Calculated properties

- Na3CeSc3Se8 [R-3m, No. 166]: r²SCAN+rVV10 nearest neighbours (Sc–Se) 2.72 Å, nearest neighbours (Ce–Se) 2.84 Å, nearest neighbours (Na–Se) 2.97 Å
- MnRhO4 [I41md, No. 109]: r²SCAN+U nearest neighbours (Mn–O) 1.89 Å, nearest neighbours (Rh–O) 1.93 Å
- PdTe2 [Pnnm]: r²SCAN+rVV10 nearest neighbours (Pd–Te) 2.74 Å
- LaRh6Ge3As [P-6m2, No. 187]: r2SCAN nearest neighbours (Rh–As) 2.47 Å, nearest neighbours (Rh–Ge) 2.49 Å, nearest neighbours (La–Ge) 3.15 Å